compound	symmetry	method	remark	B/G	vl [km/s]	S-wave velocity VS [km/s]	mean sound velocity vm [km/s]	Debye temperature θD [K]	κ_min [W m⁻¹ K⁻¹]
TiRh2	Pnma	r²SCAN	metallic, and in good metals electrons carry most of the heat	2.82	5.87	2.88	3.23	397	1.1
C10H8CdN2O2S2	P21/c	r²SCAN+rVV10	-	2.75	3.41	1.69	1.89	252	0.75
tetragonal Sc4PdIn3	P4/mmm, tetragonal	r²SCAN	metallic, and in good metals electrons carry most of the heat	2.23	4.51	2.39	2.67	287	0.67
orthorhombic CdGeAsP	I212121, orthorhombic	r²SCAN	-	1.94	4.73	2.61	2.91	302	0.67
hexagonal ScMn6Ga2Ge4	P-6m2, hexagonal	r²SCAN	metallic, and in good metals electrons carry most of the heat	1.18	5.27	3.33	3.66	443	1.1
triclinic C20H12Cd3N2O12	P-1, triclinic	r²SCAN+rVV10	-	2.39	4.57	2.37	2.65	371	1.1
rhombohedral Sc3Pd4In	R-3m, rhombohedral	r²SCAN	metallic, and in good metals electrons carry most of the heat	3.07	4.74	2.26	2.54	290	0.76
MgSn2F6	P21/c	r²SCAN	-	1.28	2.34	1.45	1.60	179	0.42
hexagonal KSnAs	P63mc, hexagonal	r²SCAN+rVV10	-	1.56	3.71	2.18	2.41	229	0.45
C20H32Cl9In3P4	P1	r²SCAN+rVV10	-	2.13	2.97	1.60	1.78	222	0.60
monoclinic Ti2Ta2Mo3	C2/m, monoclinic	r²SCAN	metallic, and in good metals electrons carry most of the heat	2.98	5.19	2.50	2.81	329	0.88
cubic Ba2YTaO6	-	r²SCAN	-	1.72	6.17	3.53	3.92	472	1.2